interstitial O at the metastable form of the coincidence interface of C54 TiSi2(001) with N-terminated TiN(111), one solute atom per 1.38 nm², matched at 7:19 surface cells, rotated by 4.2°, TiN strained by -3.1% and -3.6%, with a the shortest axis and c the longest / r²SCAN (remark: this method missed its lab check; an idealized interface, with no sites tried inside the TiN; the clean interface may be only metastable; the fracture surfaces are metastable; the host has moments that may be an artifact; the conductor would break within itself first) / Rice-Wang change in the work of separation per solute atom (negative if embrittling) (solute on the TiN fracture surface): 3.41 eV / change in the work of separation per area (solute on the TiN fracture surface): 0.40 J/m²
substitutional As at a site 2.3 Å below the Pt(111) surface / BEEF-vdW on rescaled rev-vdW-DF2 geometries (remark: the same calculation in rev-vdW-DF2 missed its lab check on pure metals) / substitution energy (As taken from gaseous AsH3 minus 3/2 H2, Pt returned to solid Pt): -1.21 eV / segregation energy (from the like site 4.6 Å deep, negative if this site is favored): -0.35 eV
Ni(tmeda)Cl2 adsorbed on Al/Ni-terminated NiAl(110), tmeda: tetramethylethylenediamine / rev-vdW-DF2 (remark: this method missed its lab check on binding energies) / harmonic free energy of adsorption at 10 Pa (200 °C): -0.34 eV / harmonic free energy of adsorption at 10 Pa (300 °C): -0.08 eV / harmonic free energy of adsorption at 10 Pa (400 °C): 0.17 eV
amorphous Ga-Zn mixed oxide with a molar Ga-to-Zn ratio of 2:1, Ga atom (bonded to 4 O; 3.53 Å from the defect) at an O vacancy (charge +2; the missing O was bonded to 2 Ga and 2 Zn; nearest metals Ga at 1.8 Å, Zn at 2.3 Å, Zn at 2.6 Å, Ga at 2.6 Å and Zn at 3.0 Å) / HSE06 on r²SCAN geometries (remark: such values missed their lab check; a learned potential made the glass; includes a lasting rearrangement of the glass) / quadrupole coupling C_Q of ⁷¹Ga: 23.3 MHz
SiO2-covered Si(001), Si atom (bonded to 1 N at 1.72 Å and 3 Si at 2.34 to 2.42 Å; bonded to the added N; 0.7 Å into the Si from the interface) at a Si dangling bond (backed by three Si, a model of the Pb1 centre) with added NH2 (charge 0; 0.6 Å into the amorphous SiO2 from the interface) in a stack / r²SCAN ΔSCF on HSE06 geometries (remark: atoms' shifts narrowly missed their lab check; one small model of the interface; the frozen core made Si's shifts 12% too large in test molecules) / core-level Si 2p binding-energy shift (relative to the same atom without the defect): 0.24 eV
amorphous SiO2 with 4.1 OH per nm², reaction O-H* + MoO2Cl2 → O-MoO2Cl* + HCl at a full inhibitor layer of butanoic acid (bound by nPrCOOH + OH* → C4H7O2* + H2O; 3.4 per nm²), less one molecule per cell,, 1.45 nm² cell, gas at 10 Pa / transition-state theory on rev-vdW-DF2//r²SCAN+rVV10 (remark: not checked against measurements; one patch of a glass that a learned potential made; the slab has a lower form; with estimated vibrations) / Arrhenius activation energy of the reaction from the adsorbed state (400 °C): 0.51 eV / log10 of the rate constant of the reaction from the adsorbed state in s⁻¹ (400 °C): 9.4 / log10 of the reverse rate constant in s⁻¹ (400 °C): 11.7 / log10 of the reaction probability per collision (400 °C): -3.9
interstitial Ru in amorphous Ru70Ta30, seeded in the largest open-volume sites and relaxed, site-averaged / PBEsol on r²SCAN geometries (remark: not checked against measurements; a learned potential made the glass; other atoms move most in some hops) / solution energy at the easiest hop's saddle (against bulk Ru): 1.92 eV
gas-phase dissociation GeEtCl → GeCl + C2H5 / B2GP-PLYP-D3(BJ)//ωB97X-D3(BJ) (remark: not checked against measurements) / bond dissociation energy at 0 K: 2.53 eV
reaction RuO2* → RuO* + O* on Ru/Si-terminated CsCl-type RuSi(110) / r²SCAN+rVV10//rev-vdW-DF2 (remark: this method puts whole depositions too far uphill; the surface itself rearranges) / reaction energy (each species adsorbed separately): 0.38 eV
*CH3C(O)CC(CH)O → *CH2C(O)CC(CH)O + *H over Ir(211) / r²SCAN+rVV10//rev-vdW-DF2 (remark: not checked against measurements) / reaction energy (each species adsorbed separately): -0.49 eV
the gas-phase insertion Al(CH3)2Cl + SiH2 → Al(SiH2Cl)(CH3)2 / PW6B95-D3(BJ)//ωB97X-D3(BJ) / reaction enthalpy at 298 K: -150.6 kJ/mol
monoclinic ZrO2(-111), hydroxylated (4.5 bridging OH per nm²), tetrakis(dimethylamido)hafnium adsorbed, 1.33 nm² supercell, gas pressure 10 Pa / transition-state theory on optB88-vdW//r²SCAN+rVV10 (remark: not checked against measurements; includes a rearrangement of the surface) / log10 of the equilibrium fractional coverage by the intact molecule, ignoring reactions (250 °C): 0.0
gas-phase electron-impact dissociative ionization CH2(SiCl3)2 + e⁻ → SiCl3⁺ + SiCl3CH2 + 2e⁻, parent molecule: bis(trichlorosilyl)methane / B2GP-PLYP-D3(BJ)//ωB97X-D3(BJ) (remark: not checked against measurements) / thermochemical threshold energy at 0 K: 11.76 eV
wz-AlN with Y on 16.7% of all cation sites, added plane by plane to adjacent (0001) layers, Al40Y8N48 periodic cell, no epitaxial constraint, relaxed lattice / r²SCAN+rVV10 (remark: this method missed its lab check) / optical permittivity perpendicular to c: 4.92 / optical permittivity along c: 4.79
beta-Ga2O3, C atom occupying an O lattice site complexed with the H interstitial (C(O)–H(i)), charge 0, spin 1/2, on the O site with 3 Ga at a mean 1.91 Å, about Cs symmetry, nucleus: Ga with 5 O at 1.94 to 2.08 Å and 1 C at 2.09 Å, 2.09 Å from the atom with the most spin, mean of 2 alike / DD-PBE0 on HSE06 geometries (remark: this charge is never the stable one) / quadrupole coupling eQVzz/h of ⁶⁹Ga: -10.0 MHz / net spin on the atom (in its Voronoi cell): 0.054 electrons
CoSi2 (space group #225), fluorite, sheared on the (001) plane in the [110] direction, all other stresses relaxed to zero / r²SCAN (remark: past the first instability in r2SCAN) / strain normal to the plane (at 14% shear strain): -1.4 %
clean wurtzite ZnO(10-10), C atom (in C4H12HfN2; bonded to 3 H and N; C-N 1.46 Å) of the adsorbed product of the step Hf(NMe2)3* → Hf(NMe2)2* + NMe2* (earlier: Hf(NMe2)4 dissociates at its bond to NMe2), coverage 0.75 × 10¹⁴ cm⁻² / r²SCAN ΔSCF on r²SCAN+rVV10 geometries (remark: its lab check passed, but had no case like this; the product may have lower forms) / core-level C 1s binding energy (from the vacuum level of the adsorbate-free surface, calibrated to one measured line): 291.15 eV
adsorbed BCl3 on unpassivated Ge(100) with a p(2×2) buckled-dimer reconstruction, coverage 0.78 per nm², reacted: split into BCl2 (on Ge) and Cl (on Ge), 1 B-Cl bond opened / r²SCAN+rVV10 (remark: this method missed its lab check; other products may be lower) / reactive adsorption energy from the gas (negative if exothermic): -1.49 eV
scission of surface-bound CHCHO into surface-bound HCO and CH on Ru(0001) / harmonic transition-state theory on r²SCAN+rVV10//rev-vdW-DF2 (remark: the same calculation in rev-vdW-DF2 missed its lab check on barriers) / log10 of the forward rate constant in s⁻¹ (200 °C): 8.4 / log10 of the forward rate constant in s⁻¹ (300 °C): 9.2 / log10 of the forward rate constant in s⁻¹ (400 °C): 9.7 / log10 of the backward rate constant in s⁻¹ (300 °C, per site at unit coverages): 6.0
gas-phase reaction SnCl4(OMe2) → SnCl4 + Me2O / PBE0-D3(BJ) / Sn-O distance to the leaving ligand in the reactant: 2.486 Å / total Wiberg-Mayer bond order to the leaving ligand: 0.18 / relaxed force constant of the bond that breaks: 21 N/m / Bader charge on the leaving ligand in the reactant: 0.04 e / electronic dissociation energy to unrelaxed fragments: 72 kJ/mol
two-atom system of uncharged Rb and In in free space, state: lowest found, energy reference: free atoms / scalar-relativistic Hartree-Fock (remark: not checked against measurements) / interaction energy (0.7 Å apart): 923.8 eV / interaction energy (0.8 Å apart): 563.8 eV / interaction energy (0.9 Å apart): 347.3 eV / interaction energy (1 Å apart): 221.3 eV / interaction energy (1.1 Å apart): 146.3 eV / interaction energy (1.2 Å apart): 99.67 eV
low-density a-InGaZnO4 model with ρ = 5.24 g·cm⁻³, Ga atom (bonded to 4 O; 3.54 Å from the defect) at interstitial H (charge -1; as a hydroxyl; nearest metals In at 2.6 Å, Zn at 2.6 Å, Ga at 3.0 Å, Ga at 3.0 Å and Ga at 3.1 Å) / HSE06 on r²SCAN geometries (remark: such values missed their lab check; a learned potential made the glass; metals trap two of the electrons, and in HSE06 such forms are almost never as stable as charge +1) / quadrupole coupling C_Q of ⁷¹Ga: -4.6 MHz
amorphous porous organosilicate (SiCOH) with a 2:3 molar ratio of methyl groups to silicon (Si27C18O45H54 structural model), one Ne atom, site of lowest insertion energy in one supercell, nearest atom of the unperturbed glass 2.46 Å from its center, tightest contact Ne–H 2.54 Å, thermal motion neglected / r²SCAN+rVV10 (remark: the glass is a bond-switching model) / harmonic wavenumber of the guest with the glass held still (highest mode): 50 cm-1
initially bare rutile SnO2(110), after adsorbing 0.8 HCl per nm², 1.29 nm² cell / r²SCAN+rVV10 (remark: from a provisional projection; sensitive to the slab's thickness) / mean Cl-Sn ICOHP (added Cl bonded to 1 Sn): -5.08 eV / mean Cl-Sn bond order ICOBI (added Cl bonded to 1 Sn): 0.67
gas-phase dissociation BHMeCl → BMeCl + H / CCSD(T)//ωB97X-D3(BJ) (remark: not checked against measurements) / bond dissociation energy at 0 K: 4.43 eV
OH-terminated amorphous HfO2 (6.7 OH nm⁻²), reaction [C4H9N]H* + HfCp(NMe2)3 → [C4H9N]Hf(C5H5)(NMe2)2* + HNMe2 (HfCp(NMe2)3 = (cyclopentadienyl)tris(dimethylamido)hafnium) at a full inhibitor layer of butylamine (bound by BuNH2 + OH* → C4H10N* + H2O; 4.2 per nm²), lateral cell area: 1.19 nm² / r²SCAN+rVV10 (remark: one patch of a glass that a learned potential made) / Bader charge of the reacting H atom at the transition state: 0.45 e / Bader charge of the reacting Hf atom at the transition state: 2.39 e
amorphous In-Ga mixed oxide with a molar In-to-Ga ratio of 3:1, O atom (bonded to 3 In and 1 Ga; 3.58 Å from the defect) at interstitial H (charge -1; as H on metal; nearest metals In at 1.8 Å, In at 1.9 Å, Ga at 3.1 Å, In at 3.2 Å and In at 3.4 Å) / LAK on r²SCAN geometries (remark: such values missed their lab check; a learned potential made the glass; usually not the lowest form at this charge; includes a lasting rearrangement of the glass) / quadrupole coupling C_Q of ¹⁷O: -2.50 MHz
Mo(HBr)(NH2)Br on β-Mo2N(001) with both Mo and N atoms in the terminating layer / optB88-vdW//rev-vdW-DF2 (remark: the same calculation in rev-vdW-DF2 missed its lab check; some starts fell apart, so it may be short-lived) / formation energy (against Mo(s), HBr(g), NH3(g) and H2(g)): -2.93 eV
strained Si0.75Ge0.25(001)-(2×1):H, lattice-matched in plane to Si (−1.0%), with the reaction site excluded from the H coverage, reaction SiH2Cl2(g) → SiH2Cl* + Cl* (dissociative adsorption; SiH2Cl goes to the Ge atom and Cl to the Si atom) at the two atoms of one dimer (bare Si and bare Ge), 2.36 nm² slab cell / r²SCAN+rVV10 (remark: one random arrangement of the alloy) / Si-Ge distance at the transition state (a bond that the reaction forms): 2.84 Å / Cl-Si distance at the transition state (a bond that the reaction forms): 2.33 Å / Si-Cl distance at the transition state (a bond that the reaction breaks): 2.22 Å / lower bound on the transition state's imaginary frequency: 63 cm-1
Si3H8* on Si-terminated C54-TiSi2(111) precovered with 8.8 Si*/nm², simulation cell of 1.36 nm² in the surface plane / RPBE//rev-vdW-DF2 (remark: the same calculation in rev-vdW-DF2 missed its lab check on clean surfaces) / adsorption energy (negative if bound): 0.34 eV
the reaction Al(CH3)3Cl* + Rh(PF3)2* → Rh(CH3)(PF3)2* + Al(CH3)2Cl* on Al/Rh-terminated RhAl(110) / r²SCAN+rVV10//rev-vdW-DF2 (remark: this method puts whole depositions too far uphill; a pose with a barely broken bond is lower) / reaction energy (each species adsorbed separately): -0.09 eV
Ag_Ir in IrSi(011) (Si-terminated, site depth 0.8 Å), shortest axis b, longest axis c / rev-vdW-DF2 (remark: this method missed its lab check on pure metals) / substitution energy (Ag taken from solid Ag, Ir returned to solid Ir): 0.77 eV / segregation energy (from the like site 3.5 Å deep, negative if this site is favored): -0.52 eV